GaAl₃BAs₅ (R3m, rhombohedral), (11-20) surface plane, 5.8 Å film by r²SCAN → specific surface energy 0.7 J/m^2
TiW3 (Immm), (010) surface, 4.4 Å film by r²SCAN → average nearest-neighbor distance 2.604 angstrom, slab thickness between the outermost nuclei 2.415 angstrom, separation of the closest pair of atoms 2.530 angstrom
Zr4Ag3Pd5Sn4 (P-43m) by HSE → mean density of states in a window of roughly ±0.4 eV centred on E_F 0.261 states/eV per atom
Y3GeC (Cmcm) by HSE → mean density of states in a window of roughly ±0.4 eV centred on E_F 0.543 states/eV per atom
Fe₅As (Cmmm, orthorhombic) by LDA → net magnetization 1.6 μB per atom
MgLaPtIn3 (Pmma) by r²SCAN → mean density of states in a window of roughly ±0.4 eV centred on E_F 0.318 states/eV per atom
CaZrO₃ (Cmcm, orthorhombic), (010) surface plane, 5.2 Å film by r²SCAN+D3(BJ) → specific surface energy 2.1 J/m^2
MnCo₂Bi₃S₆ (C2/m, monoclinic) by PET-OMat-S (machine-learned potential) → isotropic shear modulus μ (Hill approximation) 23.77 GPa, Hill-averaged Young's modulus 64.82 GPa, highest Γ-point phonon frequency of the simulation cell 347.1 cm-1, energy relative to the composition-weighted average of MnBiS₂ and CoBiS₂ in their R-3m forms 3.285 meV/atom, Poisson's ratio ν_H in the Hill approximation 0.364, speed of sound (longitudinal, polycrystalline) 4.072 km s⁻¹
LaRhGe (C2/m, monoclinic), (010) surface plane, 8.8 Å film by r²SCAN → specific surface energy 1.4 J/m^2
spinel Mg₂VO₄, scandium incorporated on the vanadium sublattice, 1 in 4 by AM05+U → mean density of states in a window of roughly ±0.4 eV centred on E_F 0.233 states/eV per atom, spin polarization ratio near the Fermi energy 97.60 %, total magnetic moment per cell 2 Bohr magnetons, largest on-site spin moment 1.020 Bohr magnetons
Cu2CdSiS4 (Pmn21), Ti substituting for Cd, 1 in 4 by r²SCAN → energy of substitution -0.6 eV
GdNiAl (P-62m, hexagonal) by r²SCAN → formation enthalpy -0.5 eV per atom
ScCuSe2, (110) film, about 11 Å thick (on the ordered crystal's own axes) by HSEsol → CBM depth below vacuum 4.0 eV
Zr2Ir2CoNiAl2 (P-4m2) by PBEsol+DMFT → largest paramagnetic-state d-shell local moment at long times 0.792 Bohr magnetons, largest instantaneous d-electron local moment 1.553 Bohr magnetons
RuAl5 (I4/mcm), Si substituting for Al (2-fold site), 2.5% Si by r²SCAN → cell length a 6.401 angstrom, c-axis length 9.652 angstrom, ⟨d⟩ from the doped site to its 2 NNs 2.304 angstrom, ΔV/V (per-atom volumes) -0.279 %
Fe₅Si (P4/mmm, tetragonal) by LDA → mean density of states in a window of roughly ±0.4 eV centred on E_F 1.079 states/eV per atom, spin polarization ratio near the Fermi energy 33.53 %, largest on-site spin moment 2.203 Bohr magnetons